DFT results

monoclinic ZrO2 (P21/c), Nb on Zr's site next to interstitial H, charge +1, spin 1/2, about C1 symmetry, nucleus: Zr with 7 O at 2.05 to 2.26 Å, 3.54 Å from the atom with the most spin; DD-PBE0 on HSE06 geometries (remark: not checked against measurements); quadrupole interaction constant eQV_zz/h for zirconium-91 -21.9 MHz